Simulation summary

aqueous cleavage of the Si-Si bond of SiH-Si at a corner of a ten-atom cage cut from silicon and capped with H, as on a (111) face (a cluster model of silicon) by HF, 3 further explicit waters, etchant at 1 mol/L, associative path / LC-ωPBE-D3(BJ)/SMD//B3LYP-D4 (remark: this method missed its lab check) / Gibbs free energy of the reactant complex relative to the separated reactants at 25 °C: 25.8 kJ mol⁻¹ / Gibbs activation energy ΔG‡ of TS1 measured from the separate reactants (2 H transfers with formation of the Si-F bond, 25 °C): 91.1 kJ mol⁻¹ / G_rel(TS2) for Si-Si scission and H transfer (T = 25 °C, isolated reactants = 0): 144.5 kJ mol⁻¹ / relative Gibbs energy of the post-reaction complex (25 °C, separated reactants as zero): -1.2 kJ mol⁻¹
non-crystalline In-Zn oxide of metal composition In:Zn = 1:1, In atom (neighbours O at 2.04, 2.11, 2.12, 2.27 and 2.40 Å; nearest metal Zn at 3.27 Å; 5.8 Å from the defect) at an O vacancy (charge +1; the missing O was bonded to 1 In and 3 Zn; nearest metals In at 1.8 Å, Zn at 1.9 Å, Zn at 2.2 Å, Zn at 2.6 Å and Zn at 3.3 Å) / r2SCAN (remark: a learned potential made the glass; it may ionize in a larger cell; this form is never the stable one in HSE06) / Ns↑ − Ns↓ in the atom's PAW sphere: 0.002 electrons / atomic p spin population (PAW sphere): 0.000 electrons / d-projected spin population within the atomic PAW sphere: 0.000 electrons
non-crystalline In-Ga oxide of metal composition In:Ga = 1:1, In atom (bonded to 6 O at 2.04 to 2.38 Å), defect-free, quenched sample 3 / LAK on r²SCAN geometries (remark: such values missed their lab check, which had only other elements; a learned potential made the glass) / C_Q (e²qQ/h) of ¹¹⁵In: 258 MHz
a free-standing (110) film of 7 cation layers cut from polar orthorhombic (Pca21) HfO2, polar axis c, bare / r²SCAN on r²SCAN+rVV10 geometries (remark: not checked against measurements) / surface energy σ (mean of both faces): 1.90 J m-2 / relative energy ΔE referenced to monoclinic P21/c bulk: 680.8 meV per cation / parent bulk phase energy with the monoclinic (P21/c) bulk set to zero: 61.7 meV per cation / unsigned vacuum potential jump ΔV_vac between opposite faces: 0.13 eV
amorphous In-Ga-Zn oxide (In:Ga:Zn = 2:2:1), In atom (bonded to 5 O at 2.06 to 2.15 Å), defect-free, quenched sample 5 / LAK on r²SCAN geometries (remark: such values missed their lab check, which had only other elements; a learned potential made the glass) / C_Q (e²qQ/h) of ¹¹⁵In: 161 MHz
Ge (Fd-3m) with B on 3.12% of the Ge sites (1.4×10²¹ cm⁻³), periodic array of neutral dopants, at the undoped r2SCAN lattice, no spin-orbit coupling, conduction band edge taken at L / LAK on r²SCAN geometries (remark: the same calculation in HSE06 missed its lab check) / theoretical doping-induced change in the separation of the host-like conduction and valence band edges: -0.068 eV
the gas-phase dissociative electron attachment e⁻ + WO2S → WO2⁻ + S / CCSD(T)//ωB97X-D3(BJ) (remark: not checked against measurements; spin-contaminated) / thermodynamic energy threshold E_thr at 0 K: 2.33 eV
cubic BAs (F-43m), O on As's site, charge -1, 2 unpaired electrons, O relaxed off the site, no free-carrier scattering, 1e20 defects/cm³ / PBEsol (partly with r²SCAN force constants) + T-matrix and Boltzmann transport (remark: the same calculation in r2SCAN missed its lab check on dopants that give free carriers; leaves out scattering by the defect's spin or reorientation; from a small supercell, whose images affect the defect strongly) / kL (T = 200 K): 153 W m-1 K-1 / kL (T = 400 K): 92.8 W m-1 K-1 / kL (T = 600 K): 73.8 W m-1 K-1